* a-InGaZnO₄ (low density, 5.53 g/cc), O atom (bonded to 1 In, 2 Ga and 1 Zn; 2.96 Å from the defect) at interstitial H (charge -1; as a hydroxyl; nearest metals Ga at 2.3 Å, Ga at 2.4 Å, Ga at 3.0 Å, Ga at 3.0 Å and Ga at 3.1 Å): LAK on r²SCAN geometries (remark: such values missed their lab check; a learned potential made the glass; metals trap two of the electrons, and in HSE06 such forms are almost never as stable as charge +1; includes a lasting rearrangement of the glass) ¹⁷O quadrupole coupling C_Q (eQV_zz/h) 3.05 MHz
* wurtzite ZnO (space group P63mc), Bi on Zn's site, in its lowest form at each charge: DD-r²SCAN (remark: not checked against measurements) Ω_rel for q = +1 with E_F at the valence-band maximum 14.5 Å^3, relaxation volume in charge state +1 with the Fermi level at the conduction band minimum 17.0 Å^3, gradient of formation energy against tensile biaxial strain, (001) plane, charge +1, p-type limit (E_F at VBM) -158 meV/%, dE^f/dε under [100] uniaxial tension, charge state +1, E_F = E_V -43 meV/%
* amorphous HfO2 with 6.7 OH per nm², reaction O-H* + HfCp2Me2 → O-Hf(C5H5)Me2* + CpH (HfCp2Me2 = bis(cyclopentadienyl)dimethylhafnium) at a full inhibitor layer of bis(dimethylamino)dimethylsilane (bound by SiMe2(NMe2)2 + H* → SiC4H12N* + C2H7N; 1.7 per nm²), 1.19 nm² cell, gas at 10 Pa: transition-state theory on rev-vdW-DF2//r²SCAN+rVV10 (remark: not checked against measurements; an upper limit; from a constrained structure, not a true saddle; includes a rearrangement of the surface; one patch of a glass that a learned potential made; the final products' energy is unknown; the true top may be higher; with estimated vibrations) log10(net TOF / s⁻¹) at 150 °C, without competing reactions -28.8, log10(net TOF / s⁻¹) at 250 °C, without competing reactions -23.8, log10(net TOF / s⁻¹) at 350 °C, without competing reactions -20.4
* Ru(cyclo-C(CHCH₃)CHCHCHCHCH)* → Ru* + cyclo-C(CHCH₃)CHCHCHCHCH* on Ru(10-11): optB88-vdW//rev-vdW-DF2 (remark: the same calculation in rev-vdW-DF2 missed its lab check; close to its periodic image, so may depend on the cell's size) activation barrier relative to the adsorbed reactant 1.08 eV
* antipolar orthorhombic Hf₀.₅Zr₀.₅O₂ (Pbca) with 6.25 cat.% Y, 3.12 cat.% Ce and charge-compensating oxygen vacancies (1.56% of O sites), no applied stress, one SQS realization with cell contents Zr₁₅Hf₁₄Y₂CeO₆₃: r²SCAN+rVV10 cell volume normalised by the number of cation sites 33.85 Å^3
* amorphous indium-zinc oxide (1:5 In:Zn), Zn atom (bonded to 4 O; 3.84 Å from the defect) at interstitial H (charge +1; as a hydroxyl; nearest metals Zn at 2.4 Å, In at 2.8 Å, Zn at 2.8 Å, Zn at 2.8 Å and In at 2.9 Å): r2SCAN (remark: such values missed their lab check; a learned potential made the glass; includes a lasting rearrangement of the glass) C_Q(⁶⁷Zn) -24.2 MHz, EFG asymmetry parameter η 0.73
* monoclinic ZrO₂ (P21/c) with uncompensated O vacancies on 1.56% of O sites, Zr₃₂O₆₃ supercell in its lowest-energy orientation, clamped to the 0% biaxially strained (111) plane of the polar phase: r²SCAN+rVV10 (remark: the monoclinic phase is strongly distorted) mean Z* of Zr 5.31 e, mean Z* of O -2.70 e
* amorphous HfSiO4, one Ne atom, at one cell's bottleneck, in a ring of 3 Hf, 4 Si and 7 O atoms, centred 1.46 Å from the nearest atom of the undisturbed glass, closest contact Ne to O 2.32 Å: r²SCAN+rVV10 (remark: a learned potential made the glass; the top is approximate, as no saddle converged) hop length 4.6 angstrom, max. net displacement of a matrix atom in the diffusion jump 0.2 angstrom, barrier height of that single hop above the higher of its two minima, at coarser numerical settings 1.10 eV, E_m of that single hop from its lower-energy site (coarser settings) 1.37 eV
* PH₃ adsorbed on amorphous SiO₂ functionalized with Si-CH₃ groups at 4.1 per nm², molecular adsorbate, areal density 0.69 nm⁻²: r²SCAN+rVV10 (remark: one small patch, and a learned potential made the glass) energy cost of deforming the surface to its adsorbed geometry 0.00 eV, ΔE_def of the adsorbate 0.00 eV, interaction term of the adsorption energy, with adsorbate and surface in their deformed geometries -0.30 eV, non-local dispersion part of the adsorption energy -0.18 eV, change in zero-point vibrational energy on adsorption 0.03 eV, highest harmonic vibrational frequency of the adsorbate 2412 cm-1
* reaction SiCl₃N(CH₃)₂* → SiCl₂N(CH₃)₂* + Cl* on Ru/Si-terminated CsCl-type RuSi(110): RPBE//rev-vdW-DF2 (remark: not checked against measurements) ΔE of reaction with adsorbates at infinite separation -0.57 eV
* reactant complex of the gas-phase oxidative addition Rh(acac)(cod) + HI → RhH(acac)(cod)I, singlet; acac: acetylacetonate, cod: 1,5-cyclooctadiene: r²SCAN-D4//ωB97X-D3(BJ) (remark: not checked against measurements) relative enthalpy ΔH at 298 K (isolated reactants taken as zero) -55.0 kJ/mol
* In-Ga-Zn oxide (amorphous, 2:2:1 metal atomic ratio), In atom (with a share of the trapped electrons; neighbours O at 2.15, 2.17, 2.20 and 2.34 Å; nearest metal In at 2.85 Å; 2.62 Å from the defect) at interstitial H (charge -1; as a hydroxyl; nearest metals Ga at 2.4 Å, In at 2.6 Å, In at 2.6 Å, In at 2.6 Å and In at 2.9 Å): HSE06 ΔSCF on r²SCAN geometries (remark: not checked against measurements; a learned potential made the glass; it may ionize in a larger cell; metals trap two of the electrons, and in HSE06 such forms are almost never as stable as charge +1; without the cell's charged background, about 0.2 eV higher per unit of positive charge) In 3d core-level binding energy shift relative to the In average in the defect-free film -0.61 eV
* 4H-SiC, In on the Si site (InSi), h configuration on the Si sublattice, M(q = 0) = 1 μ_B, M(q = -1) = 0 μ_B: DD-r²SCAN (remark: such values missed their lab check) E(q = 0, R_eq of q = -1) − E(q = 0, R_eq of q = 0) 0.26 eV, HR factor, q = 0, starting at the q = -1 geometry 3.9, energy of the effective phonon mode at charge 0, 1D configuration coordinate for the 0/-1 transition 53 meV, E(q = -1, R_eq of q = 0) − E(q = -1, R_eq of q = -1) 0.33 eV, HR factor, q = -1, starting at the q = 0 geometry 4.6, energy of the effective phonon mode at charge -1, 1D configuration coordinate for the 0/-1 transition 62 meV
* 6-atom Al cluster on hydroxylated α-Al₂O₃(0001), with 15.3 bridging OH per nm², lowest-energy structure found, unreacted with the surface: rev-vdW-DF2 (remark: the same calculation in r2SCAN+rVV10 missed its lab check; may include a change of the surface itself; rests on an intact structure that is metastable against reacting with the surface) energy required to detach a single atom from the cluster onto the bare surface as an isolated adatom 1.62 eV
* Cl-loss channel forming HfF₃⁻ in DEA to gaseous HfF₃Cl: B2GP-PLYP-D3(BJ)//ωB97X-D3(BJ) (remark: not checked against measurements) thermochemical threshold at 0 K 4.07 eV
* F occupying an interstitial site at the coincidence boundary between Al₃Sc(111) and Ti-terminated TiN(111), most stable interstitial site, 0.87 nm² per solute atom, 1:4 coincidence of surface unit cells, 0° in-plane rotation, strain in TiN of -3.4% and -3.4%: r2SCAN (remark: not checked against measurements; an idealized interface, with no sites tried inside the TiN) solute segregation energy from a bulk interstitial position in Al₃Sc (negative for binding) -0.73 eV
* perovskite CaHfO3, (111) film at +2% biaxial strain, space group P21/c, pseudocubic axes a ≤ b ≤ c, single domain at 0 K and fixed strain: PBEsol (remark: not checked against measurements) avg. static dielectric constant κ 35.3, out-of-plane static κ 34.2, a-axis static dielectric constant 27.3, zero-frequency dielectric constant for E ∥ b 27.3, static dielectric constant along c 51.3
* gas-phase reaction BiEt3 + NH3 → BiEt2(NH2) + C2H6: transition-state theory on CCSD(T)//PBE0-D3(BJ) (remark: not checked against measurements; the barrier from the reactants' complex may be much higher) log10(k′/s⁻¹), with k′ the pseudo-first-order rate constant at 100 Pa co-reactant and 200 °C -18.5, log10(k′/s⁻¹), with k′ the pseudo-first-order rate constant at 100 Pa co-reactant and 300 °C -14.8, log10(k′/s⁻¹), with k′ the pseudo-first-order rate constant at 100 Pa co-reactant and 400 °C -12.1
* P21/c ZrO₂ with 6.25% of the cations replaced by La and 6.25% by Nb, no applied stress, one SQS realization with cell contents Zr₂₈La₂Nb₂O₆₄: LDA (remark: not checked against measurements) shortest cell edge in the pseudocubic setting 5.112 angstrom, intermediate axis length of the pseudocubic unit cell 5.213 angstrom, long-axis lattice parameter of the pseudocubic cell 5.246 angstrom
* P21/c HfO₂ with 12.5% of the cations replaced by Al, charge-balanced by O vacancies at 3.12% site concentration, ε_xx = ε_yy = +2% referred to the polar phase's (111) plane, this phase's own lowest-energy orientation, one SQS realization, Hf₂₈Al₄O₆₂: r²SCAN+rVV10 (remark: not checked against measurements; the monoclinic phase is strongly distorted) one third of the trace of the static dielectric tensor at fixed strain 22.7, static out-of-plane κ at fixed strain, long axis ≈55° and twofold axis ≈55° from the film normal, normal within its acute angle 18.2, average high-frequency dielectric constant ε_∞ 4.32, lowest principal clamped static permittivity ε^S 16.0, intermediate principal static dielectric constant (strain-clamped) 21.6, ε_max^S (static, largest principal value) 30.6
* [Fe(C₃H₅NO₂S)(H₂O)₃]+ in aqueous media, octahedral, sextet, ligand bound by 1 amine N, 1 carboxyl O and 1 thiol S; ligand, in any protonation state: L-cysteinate: ωB97M-V/SMD//B3LYP-D4 with no outer waters (remark: a ligand is largely a radical, so the oxidation state is only formal) Fe–ligand Wiberg bond order (carboxyl O donor) 0.28, Fe–N(amino) WBI 0.26, Wiberg bond order from Fe to the ligand's thiol S 0.81, WBI_min(Fe–OH2) 0.15, WBI_max(Fe–OH₂) 0.19
* gaseous Mo(C2Me2)(CO)4, name: (2-butyne)tetracarbonylmolybdenum: ωB97M-V//ωB97X-D3(BJ) (remark: not checked against measurements) ionisation energy (vertical) 7.40 eV, adiabatic ionization energy 7.08 eV, electron affinity (vertical) 0.42 eV, adiabatic EA 0.71 eV, anion VDE 1.56 eV
* Sn at the Σ7 (321)[-111] symmetric tilt grain boundary in bcc Mo, one solute atom per 0.93 nm²: RPBE (remark: only its sign in r2SCAN was checked against measurements) Rice-Wang change in work of separation per solute atom, solute left in its as-cleaved position (negative if embrittling) -1.17 eV
* freestanding (100)-oriented tetragonal ZrO₂ (P42/nmc) thin film with a thickness of 12 cation layers, bare slab, Miller indices for a 3.6 × 3.6 × 5.2 Å cell: r²SCAN+rVV10 (remark: not checked against measurements) surface stress σ_s parallel to the 5.20 Å side of the cell (+ tensile, − compressive) -5.32 N/m, τ_⊥ (surface stress normal to the 5.20 Å cell edge, tension positive) 8.59 N/m, absolute value of the shear surface stress τ_xy with x parallel to the 5.20 Å lattice vector 0.05 N/m
* AlMe2Cl adsorbed on InP(100)-(2×2), ending in P dimers with one H each, coverage 0.72 per nm², intact: rev-vdW-DF2//r²SCAN+rVV10 (remark: not checked against measurements; counts from the monomer, though the vapour can be largely dimers; at best metastable, as a reacted form is lower in r2SCAN+rVV10) adsorption energy (negative if bound) -1.25 eV
* an isolated pair of neutral Mo and W atoms, lowest electronic state found, relative to the separate atoms: scalar-relativistic LDA (remark: not checked against measurements; lacks spin-orbit coupling, which matters here) pair interaction energy at an interatomic distance of 1.8 Å -5.967 eV, pair interaction energy at an interatomic distance of 2 Å -6.653 eV
* amorphous Si₃N₄ film surface with NH₂ and NH site densities of 4.3 and 4.3 nm⁻², respectively, reaction Mo(CO)6 → Mo(CO)5* + CO at a full inhibitor layer of butanoic acid (bound by nPrCOOH + NH2* → C4H7O2* + NH3; 4.3 per nm²), less one molecule per cell,, slab cell with a surface area of 1.16 nm²: optB88-vdW//r²SCAN+rVV10 (remark: not checked against measurements; its edge-sharing tetrahedra may be unusually reactive; one patch of a glass that a learned potential made; the separated products may be too high; the slab has a lower form) energy of the separated products relative to the separated reactants 0.82 eV
* gaseous Cu(acac)(N2), name: (acetylacetonato)(dinitrogen)copper: binary-encounter-Bethe (BEB) theory on Hartree-Fock orbitals with an ωB97M-V threshold (remark: not checked against measurements; Hartree-Fock's electronic state may differ from DFT's) Maxwellian-averaged ionization rate coefficient at an electron temperature of 2 eV 4.8e-16 m³/s, Maxwellian-averaged ionization rate coefficient at an electron temperature of 3 eV 3.2e-15 m³/s, Maxwellian-averaged ionization rate coefficient at an electron temperature of 5 eV 2e-14 m³/s, Maxwellian-averaged ionization rate coefficient at an electron temperature of 10 eV 1.1e-13 m³/s
* wurtzite GaN (space group P6₃mc), Y on the Ga site (YGa), global-minimum configuration found for each charge state: HSE06 (remark: not checked against measurements) V_rel (q = 0) 11.2 Å^3, formation energy sensitivity to equibiaxial tensile strain in the (001) plane for the defect with charge 0, ∂E_form/∂ε -254 meV/%, strain coefficient of the formation energy for uniaxial stress along [100], tension positive, charge state q = 0 -86 meV/%
* Si dangling bond (backed by two N and one O) with P in place of the Si near the interface of Si4O5N2 on Si(001), z = 1.9 Å into amorphous Si₄O₅N₂, with z = 0 at interface 1: r2SCAN (remark: one site in one model; shallow levels aren't counted) charge state of lowest formation energy over the whole Si band gap 0.00 e
* gaseous ReH3⁻, quartet, anion of: rhenium trihydride: PBE0-D3(BJ)//ωB97X-D3(BJ) (remark: the ion may have a lower form) sextet–quartet electronic energy gap, E(sextet) − E(quartet) 0.08 eV
* gas-phase reaction WOCl4 + H2 → W(O)HCl3 + HCl: ωB97M-V//PBE0-D3(BJ) (remark: not checked against measurements) ΔH_rxn at 298 K 58.0 kJ/mol, Δ_rG (298 K, 1 bar) 45 kJ/mol, Δ_rG (500 K, 1 bar) 37 kJ/mol, Δ_rG (700 K, 1 bar) 30 kJ/mol